At the r2SCAN+D3(BJ)-ATM level, C28H12F4N4O2S2 (No. 2) (at 4 GPa) (remark: doubtful) shows an electron effective mass m* of 1.26 m0.
According to BLYP, InSiP (No. 160) has an electron effective mass m* of 0.05 m0.
According to rVV10, C14H12F4At2N2 (No. 14) (remark: doubtful: two programs disagree under rVV10) has an electron effective mass m* of 2.64 m0.
At the DFT (r2SCAN) level, Mg2ZnHgSSe3 (No. 6) (at 1 GPa) shows an electron effective mass m* of 0.14 m0.
At the r2SCAN+D4 level, C18H4Cl4As4S4 (P-1) (+1.5% uniaxial strain along [001]) shows an electron effective mass m* of 2.55 m0.
At the LMBJ level, Ga2S3 (No. 8) (+1.6% uniaxial strain along [001]) shows an electron effective mass m* of 0.49 m0.
According to GLLB-SC, RbLiCuAs (No. 11) (+3% biaxial strain in the (001) plane) has an electron effective mass m* of 0.43 m0.
According to DFT (PBEsol), SnPtSe4 (No. 74) (remark: doubtful: the gap is so narrow that the bands may be inverted) has an electron effective mass m* of 0.34 m0.
At the DFT (PBEsol) level, Cd3Zn2Se3Te2 (No. 8) shows an electron effective mass m* of 0.06 m0.
According to AM05, KVCl6 (F-43m) (remark: doubtful) has an electron effective mass m* of 2.09 m0.
At the r2SCAN+D3(BJ) level, PbZnTe2 (R3m) (-1% biaxial strain in the (0001) plane) shows an electron effective mass m* of 0.34 m0.
According to DFT (r2SCAN), Cu2In2SiGeSe8 (No. 5) has an electron effective mass m* of 0.18 m0.
According to DFT (PBEsol), HgPb4S5 (No. 166) has an electron effective mass m* of 0.17 m0.
According to DFT (r2SCAN), Mg3Hg2Se5 (I-4m2) (-0.75% biaxial strain in the (001) plane) has an electron effective mass m* of 0.15 m0.
According to r2SCAN+rVV10, BaSrLa2CoTe2O12 (R3) has an electron effective mass m* of 4.32 m0.
According to DFT (r2SCAN), pavonite (AgBi3S5) (+1.5% biaxial strain in the (100) plane) has an electron effective mass m* of 0.30 m0.
According to r2SCAN+D3(BJ), β-KrF2 (No. 136) (at 1 GPa) (remark: doubtful) has an electron effective mass m* of 1.00 m0.
At the DFT (PBEsol) level, Cs2GeCl2At2 (No. 139) (on the lattice of Cs2SnCl2At2) shows an electron effective mass m* of 0.32 m0.
At the hybrid DFT (HSE06) level, Cd2Mg4S5Se (No. 156) shows an electron effective mass m* of 0.26 m0.
According to hybrid DFT (HSE06), KLaHfTiO6 (No. 216) has an electron effective mass m* of 0.56 m0.
At the GLLB-SC level, PbZn3SSe3 (No. 25) (+1.5% uniaxial strain along [010], other dimensions held) shows an electron effective mass m* of 0.31 m0.
According to DFT (r2SCAN), Ag4Cd2SnGeS8 (Pm) has an electron effective mass m* of 0.15 m0.
At the DFT (r2SCAN) level, Hf2RuPdP2 (No. 115) shows an electron effective mass m* of 0.53 m0.
According to DFT (r2SCAN), Na2BeGeP2 (No. 156) has an electron effective mass m* of 0.40 m0.
According to DFT (r2SCAN), K2CaSnSe4 (P2/m) (remark: doubtful: the gap is so narrow that the bands may be inverted) has an electron effective mass m* of 0.17 m0.
At the DFT (r2SCAN) level, ordered Mg0.5Zn0.5Se (No. 39) shows an electron effective mass m* of 0.17 m0.
According to DFT (r2SCAN), HgGa4As4Se (No. 160) has an electron effective mass m* of 0.04 m0.
At the hybrid DFT (HSE06) level, InAl4As4Sb (No. 160) (+1% biaxial strain in the (0001) plane) shows an electron effective mass m* of 0.11 m0.
At the DFT (LDA) level, SiO2 (No. 4) (+1.5% shear strain between [100] and [010]) shows an electron effective mass m* of 0.67 m0. Experimentally, SiO2 (amorphous) has an electron mass of 0.5 m_e (film, tunnelling effective mass, thermally grown thin oxide, Fowler-Nordheim tunnelling).
According to BLYP+D3(BJ), RbB3S5 (No. 1) has an electron effective mass m* of 1.21 m0.
According to DFT (r2SCAN), LaTaO4 (Cmc21) (+1.5% uniaxial strain along [100]) has an electron effective mass m* of 1.19 m0.
At the DFT (r2SCAN) level, ordered Sn0.5Si0.5O2 (No. 91) shows an electron effective mass m* of 0.57 m0.